Computed values

PBEsol gives platinum palladium germanide (Pt2PdGe) (space group Fmmm) a volume per atom of 14.8 Å^3/atom.